{"formula": "AlN", "case": "Na_Al defect, 1 out of 24", "xc": "DFT (r2SCAN)", "net spin magnetisation per cell [Bohr magnetons]": 2, "largest atomic spin magnetic moment [Bohr magnetons]": 0.467}